DFT results

## RbK2O(NO2) (#108)
HSE06 hybrid DFT results
computed band gap: 1.16 eV